compound  space group  functional  result  lab value
Pb$_3$CdSe$_4$  Pm-3m, No. 221  r²SCAN+rVV10  mass density 7.95 g cm⁻³; signed distance to the hull of all other phases (positive above) 60 meV/atom; cohesive energy per atom 3.30 eV per atom; DOS at the Fermi level 0.07 per eV per atom  -
cubic K$_3$Sb  -  r²SCAN+rVV10  mass density 2.70 g cm⁻³; signed distance to the hull of all other phases (positive above) -65 meV/atom; cohesive energy per atom 1.94 eV per atom  density 2.59 g/cm³ (cubic, X-ray density)